As2Se3 (space group C2/m, No. 12), 2D sheet, layer count 1 by SCAN -> electron affinity 4.42 eV